First-principles data

RPBE predicts that the point defect Ge_B in a sheet of BSb (1 in 16) has a M_tot per cell of 1 Bohr magnetons and a maximum site-projected spin moment of 0.200 Bohr magnetons.
r2SCAN+D3(BJ)-ATM gives the point defect Va_Zn⁰ (site 1 of 2) in CdO3Zn2 (P6_3mc) (48-atom cell) a M_tot per cell of 1.999 Bohr magnetons and a maximum site-projected spin moment of 0.397 Bohr magnetons.
DFT-PBE gives the point defect Bi_Zr in BaO3Zr (R-3m) (under -2% of biaxial strain in the (111) plane, 14.3% Bi) a M_tot per cell of 0.999 Bohr magnetons and a maximum site-projected spin moment of 0.212 Bohr magnetons.
DFT (LDA) predicts that Se substituting for Br in RbBr (P4/mmm) (under +1% of biaxial strain in the (001) plane, 12.5% Se) has a M_tot per cell of 1 Bohr magnetons and a maximum site-projected spin moment of 0.448 Bohr magnetons.
AM05 gives the point defect Va_Cl⁰ in vacancy-ordered double perovskite Cl6Cs2Sn (36-atom cell) (remark: doubtful) a M_tot per cell of 1 Bohr magnetons.
DFT (LDA) gives the point defect Cd_Al (site 2 of 2) in ordered Ga0.5Al0.5P (R3m) (1 in 8) (remark: doubtful) a M_tot per cell of 0.491 Bohr magnetons and a maximum site-projected spin moment of 0.045 Bohr magnetons.
revTPSS predicts that N substituting for O (site 3 of 3) in SrHfO3 (Cmcm) (4.17% N) has a M_tot per cell of 1 Bohr magnetons and a maximum site-projected spin moment of 0.497 Bohr magnetons.
DFT-PBE predicts that Ga substituting for Ge (site 1 of 2) in SnGeSiN4 (Pm) (1 in 4) (remark: doubtful: the moment doesn't fit the electron count, so bands are partly filled on this k-mesh) has a M_tot per cell of 0.676 Bohr magnetons and a maximum site-projected spin moment of 0.218 Bohr magnetons.
PBE+U predicts that the point defect H_O in K2NiO2 (I4/mmm) (under -1% of biaxial strain in the (001) plane, 1 in 10) has a M_tot per cell of 9 Bohr magnetons and a maximum site-projected spin moment of 1.401 Bohr magnetons.
DFT-r2SCAN predicts that the point defect C_N (site 1 of 8) in Al2GaInN4 (Cm) (1 in 16) has a M_tot per cell of 1 Bohr magnetons and a maximum site-projected spin moment of 0.331 Bohr magnetons.
DFT (LDA) predicts that the point defect C_N (next to 2 Al and 4 Ga) in Al2GaN3 (I4/mmm) (1 in 15) (remark: doubtful: the moment doesn't fit the electron count, so bands are partly filled on this k-mesh) has a M_tot per cell of 0.848 Bohr magnetons and a maximum site-projected spin moment of 0.266 Bohr magnetons.
DFT-PBEsol predicts that the point defect Va_O⁰ (site 2 of 4) in K3NbO9Ta2 (P4/mmm) (30-atom cell) (remark: doubtful: the moment doesn't fit the electron count, so bands are partly filled on this k-mesh) has a M_tot per cell of 0.860 Bohr magnetons and a maximum site-projected spin moment of 0.109 Bohr magnetons.
DFT-PBEsol gives Cu substituting for Pt in Cs2PtC2 (P-3m1) (1 in 6) (remark: doubtful: the moment doesn't fit the electron count, so bands are partly filled on this k-mesh) a M_tot per cell of 0.777 Bohr magnetons and a maximum site-projected spin moment of 0.024 Bohr magnetons.
DFT-PBE gives the point defect Li_i⁰ in GeHfO8TiZr (I-4) (24-atom cell) a M_tot per cell of 1 Bohr magnetons and a maximum site-projected spin moment of 0.391 Bohr magnetons.
DFT (LDA) gives the point defect Hg_B (site 2 of 2) in AlB3N4 (P-4m2) (16.7% Hg) (remark: doubtful) a M_tot per cell of 0.486 Bohr magnetons and a maximum site-projected spin moment of 0.070 Bohr magnetons.
RPBE predicts that the point defect Va_As⁰ (next to 4 In) in As2GaIn5P4 (P1) (24-atom cell) (remark: doubtful) has a M_tot per cell of 0.211 Bohr magnetons and a maximum site-projected spin moment of 0.050 Bohr magnetons.
WC gives the point defect Cu_Hf in tetragonal HfO2 (1 in 8) a M_tot per cell of 3 Bohr magnetons and a maximum site-projected spin moment of 0.936 Bohr magnetons.
r2SCAN+D3(BJ)-ATM predicts that the point defect N_O (next to 1 Al, 1 Ga and 2 Sc) in AlGaO6Sc2 (Cm) (1 in 24) has a M_tot per cell of 1 Bohr magnetons and a maximum site-projected spin moment of 0.547 Bohr magnetons.
HSEsol predicts that Cu substituting for Zn in a sheet of ZnGa2S4 (1 in 4) (remark: doubtful) has a M_tot per cell of 1 Bohr magnetons and a maximum site-projected spin moment of 0.471 Bohr magnetons.
PBEsol+D3(BJ) gives the point defect S_F in wurtzite FLi (1 in 18) a M_tot per cell of 1 Bohr magnetons and a maximum site-projected spin moment of 0.435 Bohr magnetons.
BLYP predicts that the point defect Cr_Ir in IrO2 (P4_2/mnm) (1 in 8) (remark: doubtful) has a M_tot per cell of 1.542 Bohr magnetons.
DFT-PBEsol predicts that Bi substituting for S in a sheet of Al2SeS (1 in 8) has a M_tot per cell of 1 Bohr magnetons and a maximum site-projected spin moment of 0.192 Bohr magnetons.
DFT-PBEsol predicts that the point defect Va_O⁰ (site 2 of 2) in KNbO3 (Amm2) (under -1% of biaxial strain in the (100) plane, 30-atom cell) (remark: doubtful) has a M_tot per cell of 0.497 Bohr magnetons and a maximum site-projected spin moment of 0.080 Bohr magnetons.
DFT-PBE predicts that a neutral Ba vacancy (site 1 of 2) in Ba2MnO3 (C2/c) (24-atom cell) (remark: not the ground state) has a M_tot per cell of 18 Bohr magnetons and a maximum site-projected spin moment of 3.498 Bohr magnetons.